DFT results

Compound	System	Method	Remark	Result
hydroxylated (-111) facet of m-HfO2 bearing 2.3 terminal and 2.3 bridging OH groups plus 2.3 adsorbed H2O per nm²	surface Hf atom (bonded to 6 O, and to N of the adsorbate; 1.9 Å below the adsorbate-free surface's top heavy atom) beside the adsorbed product of the step O-H* + SiH(NMe2)3 → O-SiH(NMe2)2* + HNMe2, surface coverage 0.76 nm⁻²	r²SCAN ΔSCF on r²SCAN+rVV10 geometries	its lab check passed, but had no case like this; the product may have lower forms; less sure for a transition metal in a compound	ΔBE(Hf 4f7/2) vs. the substrate peak 0.18 eV; initial-state part of BE(Hf 4f7/2) − BE(substrate Hf 4f7/2) 0.16 eV; screening component of the substrate-referenced hafnium 4f7/2 binding-energy shift 0.02 eV
H-Si(110) surface with each top Si atom singly terminated	etch step (*Si)(*SiH)2Si(OH) + H2O2(g) → (*Si)(*SiH)Si(OH)2 + *SiH(OH) (H2O2 breaking the Si-Si chain bond), 1.25 nm² slab model	r²SCAN+rVV10	not checked against measurements	reaction energy ΔE_r (product relative to isolated reactants) -4.20 eV
alpha-cristobalite SiO2 (101) surface carrying 4.9 × 10¹⁴ single silanols/cm²	gain peak (mostly the umbrella of CH3 bonded to Mo) in the infrared difference spectrum (after less before, reacting groups only, field normal to the surface, 20 cm-1 line width) of the step O-MoCl4* + AlMe3 → O-MoMeCl3* + AlMe2Cl (earlier: MoCl5 binds at O-H and loses Cl as HCl), A_cell = 1.6 nm²	r²SCAN+rVV10	not checked against measurements; the product may have lower forms	IR intensity increase ΔI per cell, as one line of the same peak height 5.9 km/mol
a-Al2O3 with F (reconstructed)	recoil ejection of AlF2 from the surface, 22.45 eV recoil along the outward surface normal applied to AlF2 as a unit, bridging ligands included, 4 Al-O and 2 F-Al surface bonds, Al 2.99 Å beneath the topmost atom, 1.11 nm² supercell, T = 0 K, single MD trajectory	r²SCAN molecular dynamics	a learned potential made the glass	force on the AlF2 group directed back towards the surface at 57.02 fs 3.08 eV/Å; force on the AlF2 group directed back towards the surface at 69.46 fs 2.53 eV/Å; force on the AlF2 group directed back towards the surface at 80.54 fs 1.66 eV/Å; force on the AlF2 group directed back towards the surface at 95.97 fs 0.83 eV/Å; force on the AlF2 group directed back towards the surface at 110.27 fs 0.38 eV/Å; force on the AlF2 group directed back towards the surface at 124.94 fs 0.32 eV/Å